First-principles data

Crystal	Space group	Functional	Result
Mn₂O₆Ti	No. 1	r2SCAN+rVV10	volumetric mass density 4.68 g cm⁻³; E_compound − E_competing phases 40 meV atom⁻¹; cohesive energy per atom 5.68 eV atom⁻¹
MnPtY	No. 189	r2SCAN meta-GGA	volumetric mass density 9.26 g cm⁻³; E_compound − E_competing phases 9 meV atom⁻¹; cohesive energy per atom 5.24 eV atom⁻¹; total DOS at the Fermi energy 0.77 per eV per atom